{"formula": "Pd2NiSn", "sg": "P4/mmm", "xc": "hybrid DFT (HSE06)", "bulk modulus B [GPa]": 168}
{"formula": "FeCo8", "sg": "I4/mmm", "xc": "EAM (force field)", "lowest optical phonon frequency at Γ (imaginary shown as negative) [1/cm]": 160.7}
{"formula": "Fe2P2O7", "sg": "C2/m", "case": "ε_[010] = -0.5%, uniaxial", "xc": "GW (G0W0 from r2SCAN)", "remark": "doubtful: this method may have relaxed the cell to another structure than the given one", "computed band gap [eV]": 2.7}
{"formula": "FeCo3Pd3", "sg": "Imm2", "xc": "DFT (r2SCAN)", "remark": "doubtful: it relaxed to a cell whose proportions differ from the given one's by over 8%", "volume [Å^3/atom]": 13}
{"formula": "Cu2HgSiSe4", "sg": "I-42m", "xc": "vdW-DF2", "lowest optical phonon frequency at Γ (imaginary shown as negative) [1/cm]": 32.98}
{"formula": "Co2BC3", "sg": "Fmmm", "xc": "DFT (LDA)", "remark": "doubtful", "net spin moment [μ_B/atom]": 0.0}
{"formula": "Pb2CdSnTe4", "sg": "F222", "xc": "BEEF-vdW", "remark": "doubtful: it includes the strain energy of another functional's geometry", "energy relative to the ordered I4/mmm structure [meV per atom]": -6.374}
{"formula": "TaCoAg2Al4", "sg": "P4/mmm", "xc": "DFT-PBEsol", "ΔEf [eV per atom]": -0.1}
{"formula": "Ta2Pd3Au4", "sg": "C2/m", "xc": "DFT (r2SCAN)", "average nearest-neighbor distance at the 12-coordinate Ta site [angstrom]": 2.841}
{"formula": "Ba2Sc3GaO8", "sg": "P3", "xc": "MACE-MPA-0+D3(BJ) (machine-learned potential)", "lowest optical phonon frequency at Γ (imaginary shown as negative) [1/cm]": -96.76}
{"formula": "Mn3Ge", "sg": "Pm-3m", "case": "ε_[001] = -1.5%, uniaxial", "xc": "TM", "net spin moment [μ_B/atom]": 1.3, "experiment": "unstrained Mn3Ge (D0_22, I4/mmm): saturation moment per atom 0.23 μB (298 K, composition Mn3.4Ge)"}
{"formula": "CsF", "sg": "Fm-3m", "case": "with the lattice vectors of TlF", "xc": "DFT (LDA)", "computed lowest direct band-gap energy E_dir [eV]": 4.681}